Relaxed structures from a DFT study of interstitial Al at the 90° Shockley partial in Si (Fd-3m)

They can include metastable forms and reference structures, such as a clean host or a free molecule. Learned potentials proposed many of the starting structures, and made any amorphous part.

The defect in the dipole's cell (AlSi576, net moment 1 μB), relaxed in r2SCAN:
577
Lattice="18.8433 -18.9121 -0.0004 21.0148 18.9121 -0.0003 0 0 15.3992" pbc="T T T"
Si 16.458 -12.991 0.034
Si 23.085 -12.993 0.043
Si 18.673 -12.205 0.033
Si 25.257 -12.159 0.041
Si 11.927 -9.854 0.025
Si 7.477 -6.662 0.043
Si 9.705 -5.793 0.041
Si 30.714 5.79 0.038
Si 32.947 6.659 0.039
Si 26.254 9.053 0.004
Si 28.494 9.849 0.024
Si 15.168 12.17 0.029
Si 21.756 12.21 0.026
Si 17.343 13 0.028
Si 23.971 12.996 0.038
Si 21.014 -16.154 0.084
Si 16.561 -15.351 0.067
Si 9.697 -3.377 0.063
Si 31.767 -2.879 0.117
Si 5.074 -2.75 0.094
Si 37.961 -0.395 0.133
Si 35.364 2.757 0.077
Si 8.65 2.899 0.128
Si 30.722 3.375 0.054
Si 4.346 3.567 0.093
Si 17.25 15.352 0.069
Si 23.878 15.356 0.073
Si 19.427 16.159 0.074
Si 4.751 -0.394 0.237
Si 2.496 0.402 0.152
Si 35.703 0.4 0.165
Si 9.1 0.622 0.525
Si 31.337 -0.603 0.565
Si 11.361 0.631 1.426
Si 29.084 -0.608 1.537
Si 15.727 -0.396 1.704
Si 26.429 -3.581 1.845
Si 13.143 -3.475 1.826
Si 19.889 -3.542 1.849
Si 28.646 -2.893 1.833
Si 15.44 -2.742 1.828
Si 22.409 -0.388 1.805
Si 17.982 0.398 1.779
Si 24.679 0.397 1.784
Si 18.273 2.748 1.828
Si 11.775 2.913 1.788
Si 13.988 3.601 1.81
Si 20.509 3.552 1.846
Si 15.295 -9.839 1.924
Si 21.948 -9.843 1.923
Si 28.52 -9.793 1.88
Si 17.526 -9.055 1.917
Si 24.143 -9.035 1.918
Si 30.735 -6.779 1.886
Si 17.555 -6.692 1.881
Si 24.162 -6.691 1.886
Si 13.081 -5.856 1.878
Si 19.786 -5.901 1.881
Si 26.368 -5.92 1.87
Si 22.124 -2.737 1.853
Si 24.969 2.745 1.852
Si 27.274 3.472 1.863
Si 14.05 5.94 1.851
Si 20.624 5.91 1.875
Si 27.337 5.855 1.896
Si 16.257 6.705 1.87
Si 22.857 6.701 1.887
Si 9.687 6.803 1.869
Si 16.281 9.047 1.905
Si 22.896 9.063 1.917
Si 11.902 9.816 1.881
Si 25.128 9.847 1.929
Si 18.478 9.852 1.913
Si 18.446 12.205 1.946
Si 17.71 -16.142 1.996
Si 19.905 -15.347 2.002
Si 13.098 -13.016 1.966
Si 19.793 -12.992 1.963
Si 15.324 -12.208 1.955
Si 21.989 -12.197 1.961
Si 10.813 -9.029 1.952
Si 10.825 -6.624 1.956
Si 32.919 -5.981 1.959
Si 6.32 -5.888 1.971
Si 32.864 -3.652 2.017
Si 6.251 -3.516 2.007
Si 34.999 -2.765 2.002
Si 8.47 -2.651 2.022
Si 39.061 0.413 2.038
Si 31.975 2.653 2.003
Si 5.445 2.768 2.028
Si 34.191 3.526 1.993
Si 7.571 3.663 2.039
Si 7.51 5.995 1.972
Si 29.594 6.629 1.951
Si 29.608 9.033 1.952
Si 25.108 12.216 1.958
Si 20.645 12.999 1.956
Si 20.548 15.354 1.99
Si 22.744 16.149 2.004
Si 1.444 -0.401 2.07
Si 34.677 -0.412 2.126
Si 5.822 0.422 2.186
Si 8.097 -0.312 2.38
Si 32.416 0.326 2.37
Si 12.366 -0.304 3.424
Si 28.133 0.28 3.597
Si 14.655 0.408 3.602
Si 12.021 -2.647 3.742
Si 19.067 -0.399 3.705
Si 25.797 -0.397 3.679
Si 21.32 0.408 3.72
Si 14.991 2.751 3.728
Si 10.773 3.76 3.739
Si 18.642 -9.838 3.847
Si 25.23 -9.817 3.847
Si 14.17 -9.048 3.844
Si 20.856 -9.045 3.843
Si 27.425 -9.036 3.807
Si 14.195 -6.668 3.808
Si 20.884 -6.687 3.809
Si 27.429 -6.714 3.799
Si 29.647 -6.024 3.801
Si 16.448 -5.902 3.8
Si 23.099 -5.882 3.806
Si 29.656 -3.713 3.787
Si 16.543 -3.54 3.759
Si 23.203 -3.526 3.776
Si 18.802 -2.75 3.766
Si 25.428 -2.734 3.766
Si 28.408 2.644 3.778
Si 21.598 2.759 3.766
Si 17.211 3.544 3.756
Si 23.86 3.548 3.773
Si 17.318 5.901 3.794
Si 23.964 5.91 3.807
Si 10.779 6.066 3.781
Si 12.996 6.746 3.782
Si 19.534 6.699 3.803
Si 26.219 6.677 3.817
Si 13 9.067 3.806
Si 19.57 9.056 3.835
Si 26.252 9.057 3.85
Si 15.2 9.833 3.835
Si 21.786 9.848 3.846
Si 21.022 -16.15 3.934
Si 16.578 -15.342 3.916
Si 16.469 -12.984 3.883
Si 23.09 -12.987 3.893
Si 18.682 -12.197 3.882
Si 25.261 -12.151 3.891
Si 11.932 -9.85 3.874
Si 7.473 -6.654 3.892
Si 9.704 -5.79 3.892
Si 9.695 -3.374 3.914
Si 31.8 -2.863 3.948
Si 5.078 -2.751 3.944
Si 35.386 2.764 3.92
Si 30.737 3.386 3.885
Si 4.351 3.572 3.943
Si 30.723 5.801 3.88
Si 32.956 6.665 3.887
Si 28.489 9.863 3.871
Si 15.175 12.163 3.874
Si 21.76 12.206 3.876
Si 17.351 12.993 3.876
Si 23.975 12.994 3.889
Si 17.263 15.343 3.912
Si 23.883 15.353 3.923
Si 19.44 16.155 3.92
Si 38.027 -0.393 3.968
Si 2.523 0.407 3.998
Si 35.8 0.418 3.983
Si 8.648 2.898 3.978
Si 4.767 -0.393 4.086
Si 31.437 -0.575 4.359
Si 9.09 0.62 4.377
Si 11.355 0.63 5.278
Si 29.196 -0.575 5.528
Si 15.732 -0.395 5.549
Si 22.402 -0.385 5.635
Si 17.99 0.397 5.619
Si 24.665 0.402 5.597
Si 11.774 2.912 5.638
Si 28.521 -9.79 5.728
Si 30.735 -6.768 5.735
Si 17.557 -6.689 5.73
Si 24.169 -6.682 5.735
Si 13.081 -5.855 5.727
Si 19.789 -5.898 5.727
Si 26.375 -5.903 5.72
Si 26.448 -3.56 5.699
Si 13.143 -3.475 5.675
Si 19.894 -3.54 5.693
Si 28.668 -2.862 5.704
Si 15.44 -2.742 5.676
Si 22.13 -2.734 5.693
Si 18.277 2.746 5.676
Si 24.961 2.748 5.691
Si 27.26 3.485 5.691
Si 13.987 3.6 5.66
Si 20.513 3.551 5.692
Si 14.051 5.939 5.701
Si 20.626 5.909 5.725
Si 27.331 5.864 5.736
Si 16.255 6.712 5.724
Si 22.859 6.699 5.736
Si 9.688 6.805 5.718
Si 11.902 9.825 5.729
Si 17.719 -16.139 5.846
Si 13.111 -13.008 5.813
Si 19.798 -12.988 5.813
Si 15.333 -12.201 5.803
Si 21.993 -12.192 5.812
Si 15.299 -9.833 5.773
Si 21.952 -9.837 5.772
Si 17.53 -9.051 5.766
Si 10.813 -9.027 5.799
Si 24.147 -9.028 5.768
Si 10.825 -6.623 5.805
Si 32.926 -5.984 5.802
Si 6.319 -5.889 5.825
Si 32.878 -3.659 5.848
Si 35.016 -2.77 5.84
Si 31.985 2.7 5.83
Si 34.211 3.536 5.84
Si 7.51 5.996 5.822
Si 29.586 6.645 5.782
Si 29.605 9.043 5.794
Si 16.278 9.057 5.763
Si 22.897 9.061 5.769
Si 18.479 9.849 5.764
Si 25.129 9.844 5.781
Si 18.45 12.199 5.795
Si 25.108 12.215 5.811
Si 20.648 12.994 5.806
Si 20.556 15.347 5.837
Si 19.911 -15.343 5.853
Si 6.249 -3.516 5.862
Si 8.468 -2.651 5.875
Si 1.475 -0.399 5.914
Si 34.809 -0.405 5.927
Si 39.111 0.421 5.875
Si 5.444 2.769 5.881
Si 7.571 3.664 5.89
Si 22.75 16.148 5.853
Si 5.814 0.421 6.047
Si 32.596 0.411 6.149
Si 8.091 -0.312 6.237
Si 12.369 -0.305 7.272
Si 27.969 0.333 7.39
Si 14.66 0.406 7.449
Si 19.064 -0.4 7.549
Si 25.693 -0.384 7.531
Si 27.415 -6.726 7.648
Si 16.447 -5.904 7.648
Si 29.644 -3.741 7.642
Si 16.543 -3.541 7.607
Si 23.193 -3.529 7.624
Si 18.801 -2.752 7.611
Si 25.413 -2.734 7.615
Si 12.021 -2.648 7.592
Si 21.315 0.407 7.56
Si 28.359 2.671 7.621
Si 14.992 2.75 7.576
Si 21.597 2.758 7.614
Si 17.213 3.542 7.604
Si 23.859 3.544 7.622
Si 10.774 3.763 7.588
Si 17.32 5.899 7.642
Si 10.78 6.068 7.63
Si 12.998 6.748 7.63
Si 16.468 -12.988 7.732
Si 23.087 -12.991 7.744
Si 18.68 -12.199 7.733
Si 25.257 -12.156 7.741
Si 11.929 -9.852 7.722
Si 18.64 -9.84 7.696
Si 25.224 -9.823 7.697
Si 14.168 -9.05 7.693
Si 20.854 -9.047 7.692
Si 27.419 -9.045 7.656
Si 7.475 -6.66 7.746
Si 14.194 -6.669 7.657
Si 20.88 -6.689 7.657
Si 29.632 -6.046 7.658
Si 23.093 -5.885 7.654
Si 9.704 -5.792 7.742
Si 31.114 -0.655 7.685
Si 30.687 3.424 7.682
Si 30.706 5.825 7.71
Si 23.965 5.907 7.657
Si 19.535 6.699 7.654
Si 26.221 6.67 7.67
Si 32.951 6.662 7.73
Si 13 9.07 7.653
Si 19.57 9.057 7.687
Si 26.253 9.052 7.702
Si 21.786 9.848 7.698
Si 15.194 9.854 7.693
Si 28.492 9.852 7.727
Si 15.165 12.193 7.74
Si 21.758 12.208 7.731
Si 17.353 12.99 7.724
Si 23.973 12.996 7.741
Si 21.016 -16.153 7.789
Si 16.574 -15.347 7.765
Si 9.695 -3.375 7.764
Si 31.785 -2.895 7.765
Si 5.074 -2.75 7.799
Si 38.103 -0.402 7.803
Si 35.906 0.404 7.818
Si 35.383 2.74 7.771
Si 8.649 2.899 7.828
Si 4.347 3.568 7.795
Si 17.27 15.336 7.753
Si 23.879 15.356 7.778
Si 19.451 16.146 7.768
Si 4.751 -0.393 7.95
Si 2.498 0.402 7.873
Si 9.094 0.621 8.228
Si 32.908 0.595 8.693
Si 11.36 0.631 9.127
Si 28.787 -0.553 9.371
Si 15.734 -0.397 9.399
Si 26.415 -3.584 9.549
Si 13.144 -3.477 9.525
Si 19.883 -3.545 9.542
Si 15.442 -2.743 9.526
Si 22.115 -2.74 9.542
Si 22.361 -0.387 9.493
Si 17.993 0.395 9.469
Si 24.605 0.406 9.465
Si 18.277 2.744 9.526
Si 11.775 2.913 9.487
Si 20.513 3.549 9.542
Si 13.989 3.6 9.509
Si 14.051 5.939 9.55
Si 15.292 -9.843 9.621
Si 21.944 -9.846 9.622
Si 28.521 -9.79 9.576
Si 17.523 -9.059 9.616
Si 24.139 -9.038 9.617
Si 30.736 -6.776 9.583
Si 17.551 -6.696 9.579
Si 24.152 -6.695 9.585
Si 13.081 -5.858 9.578
Si 19.782 -5.904 9.576
Si 26.356 -5.923 9.571
Si 28.631 -2.89 9.553
Si 24.947 2.747 9.551
Si 31.94 2.701 9.575
Si 27.25 3.478 9.559
Si 20.626 5.908 9.575
Si 27.328 5.857 9.596
Si 29.59 6.617 9.648
Si 16.256 6.709 9.571
Si 22.86 6.698 9.586
Si 9.688 6.805 9.567
Si 16.278 9.054 9.608
Si 22.897 9.06 9.619
Si 11.905 9.819 9.579
Si 25.129 9.844 9.63
Si 18.477 9.854 9.616
Si 17.705 -16.145 9.7
Si 19.9 -15.351 9.706
Si 13.092 -13.018 9.664
Si 19.79 -12.995 9.664
Si 15.322 -12.215 9.651
Si 21.986 -12.199 9.662
Si 10.811 -9.033 9.65
Si 10.825 -6.627 9.655
Si 6.32 -5.89 9.676
Si 32.901 -5.923 9.662
Si 32.836 -3.571 9.73
Si 6.25 -3.517 9.712
Si 35.01 -2.784 9.675
Si 8.469 -2.651 9.725
Si 34.784 -0.438 9.687
Si 5.444 2.768 9.731
Si 34.199 3.519 9.687
Si 7.571 3.663 9.74
Si 7.51 5.995 9.671
Si 29.607 9.025 9.652
Si 18.444 12.207 9.652
Si 25.108 12.214 9.661
Si 20.643 12.998 9.662
Si 20.546 15.353 9.698
Si 22.742 16.149 9.711
Si 1.435 -0.402 9.798
Si 39.048 0.409 9.778
Si 5.817 0.421 9.899
Si 8.094 -0.312 10.086
Al 30.937 0.329 10.107
Si 12.372 -0.305 11.122
Si 27.805 0.303 11.339
Si 14.663 0.406 11.3
Si 12.023 -2.648 11.441
Si 19.056 -0.402 11.407
Si 25.574 -0.412 11.415
Si 21.303 0.408 11.426
Si 14.993 2.751 11.426
Si 10.774 3.762 11.438
Si 18.631 -9.849 11.546
Si 25.221 -9.827 11.546
Si 14.163 -9.059 11.543
Si 20.844 -9.057 11.542
Si 27.417 -9.051 11.504
Si 14.191 -6.676 11.507
Si 20.866 -6.7 11.508
Si 27.411 -6.733 11.496
Si 29.63 -6.055 11.497
Si 16.444 -5.908 11.499
Si 23.077 -5.901 11.506
Si 29.621 -3.75 11.495
Si 16.541 -3.544 11.458
Si 23.164 -3.548 11.474
Si 18.8 -2.755 11.464
Si 25.377 -2.765 11.469
Si 28.338 2.629 11.489
Si 21.592 2.758 11.469
Si 17.214 3.541 11.454
Si 23.853 3.548 11.479
Si 17.32 5.898 11.491
Si 23.963 5.91 11.51
Si 10.78 6.067 11.479
Si 12.998 6.745 11.48
Si 19.536 6.698 11.503
Si 26.218 6.675 11.523
Si 13 9.065 11.503
Si 19.57 9.056 11.536
Si 21.786 9.847 11.548
Si 15.192 9.851 11.532
Si 21.015 -16.154 11.639
Si 16.555 -15.356 11.615
Si 16.453 -12.996 11.583
Si 23.085 -12.994 11.593
Si 18.669 -12.209 11.582
Si 25.256 -12.159 11.59
Si 11.923 -9.862 11.573
Si 7.476 -6.662 11.595
Si 9.705 -5.793 11.591
Si 9.697 -3.376 11.613
Si 5.074 -2.751 11.648
Si 35.35 2.76 11.632
Si 30.71 3.311 11.586
Si 4.346 3.567 11.645
Si 30.712 5.76 11.574
Si 32.941 6.646 11.586
Si 26.252 9.054 11.553
Si 28.493 9.851 11.577
Si 15.157 12.19 11.572
Si 21.757 12.207 11.581
Si 17.338 13.004 11.578
Si 23.973 12.994 11.591
Si 17.244 15.356 11.619
Si 23.879 15.354 11.628
Si 19.42 16.162 11.622
Si 31.738 -2.858 11.696
Si 37.913 -0.396 11.678
Si 2.504 0.403 11.724
Si 35.626 0.404 11.71
Si 8.65 2.899 11.677
Si 4.756 -0.394 11.8
Si 9.097 0.62 12.076
Si 31.119 -0.657 12.289
Si 11.361 0.631 12.975
Si 28.901 -0.674 13.139
Si 15.734 -0.397 13.253
Si 17.991 0.395 13.327
Si 11.776 2.913 13.337
Si 28.518 -9.795 13.427
Si 30.731 -6.785 13.429
Si 17.55 -6.697 13.431
Si 24.138 -6.715 13.435
Si 26.339 -5.956 13.421
Si 13.081 -5.859 13.427
Si 19.78 -5.906 13.43
Si 26.368 -3.63 13.401
Si 13.144 -3.477 13.375
Si 19.88 -3.547 13.397
Si 28.569 -2.958 13.4
Si 15.442 -2.743 13.377
Si 22.112 -2.743 13.4
Si 22.345 -0.389 13.366
Si 24.58 0.411 13.356
Si 18.276 2.744 13.378
Si 24.944 2.75 13.405
Si 20.512 3.549 13.397
Si 27.249 3.486 13.418
Si 13.989 3.6 13.359
Si 14.051 5.939 13.4
Si 20.626 5.908 13.426
Si 27.328 5.862 13.446
Si 16.255 6.711 13.417
Si 22.859 6.698 13.439
Si 9.687 6.801 13.417
Si 11.901 9.812 13.427
Si 17.696 -16.147 13.547
Si 13.089 -13.019 13.517
Si 19.784 -13 13.513
Si 15.317 -12.214 13.504
Si 21.981 -12.207 13.511
Si 21.937 -9.855 13.472
Si 15.29 -9.844 13.473
Si 17.521 -9.06 13.467
Si 24.13 -9.053 13.468
Si 10.812 -9.034 13.5
Si 10.825 -6.628 13.504
Si 32.91 -5.978 13.512
Si 6.321 -5.891 13.524
Si 34.176 3.523 13.549
Si 7.509 5.994 13.521
Si 29.594 6.608 13.496
Si 29.61 9.02 13.498
Si 16.276 9.057 13.452
Si 22.897 9.06 13.469
Si 25.129 9.843 13.481
Si 18.475 9.855 13.463
Si 18.44 12.209 13.497
Si 25.109 12.214 13.511
Si 20.639 13.003 13.506
Si 20.539 15.359 13.542
Si 19.893 -15.355 13.552
Si 32.851 -3.646 13.579
Si 6.251 -3.518 13.56
Si 34.983 -2.764 13.554
Si 8.47 -2.652 13.573
Si 1.411 -0.403 13.623
Si 39.01 0.404 13.596
Si 31.955 2.654 13.561
Si 5.446 2.768 13.579
Si 7.572 3.663 13.589
Si 22.737 16.15 13.555
Si 34.589 -0.422 13.681
Si 5.824 0.422 13.745
Si 8.098 -0.313 13.935
Si 32.317 0.333 13.969
Si 12.37 -0.305 14.971
Si 27.992 0.304 15.11
Si 14.659 0.406 15.15
Si 25.707 -0.404 15.226
Si 27.418 -6.732 15.347
Si 29.639 -6.055 15.349
Si 29.636 -3.753 15.329
Si 16.541 -3.542 15.31
Si 23.178 -3.537 15.33
Si 18.799 -2.753 15.319
Si 25.396 -2.751 15.32
Si 12.023 -2.648 15.291
Si 19.055 -0.4 15.268
Si 21.303 0.409 15.296
Si 28.384 2.65 15.324
Si 14.991 2.751 15.276
Si 21.594 2.759 15.323
Si 17.212 3.542 15.303
Si 23.857 3.548 15.336
Si 10.775 3.762 15.288
Si 17.319 5.899 15.338
Si 10.78 6.067 15.33
Si 12.997 6.746 15.33
Si 18.635 -9.845 15.397
Si 25.223 -9.826 15.397
Si 14.166 -9.053 15.394
Si 20.849 -9.052 15.393
Si 27.42 -9.051 15.357
Si 14.193 -6.672 15.358
Si 20.874 -6.695 15.36
Si 16.445 -5.905 15.351
Si 23.087 -5.893 15.357
Si 23.964 5.91 15.362
Si 19.534 6.7 15.352
Si 26.221 6.673 15.376
Si 12.999 9.067 15.354
Si 19.569 9.058 15.383
Si 15.197 9.837 15.385
Si 21.784 9.85 15.395
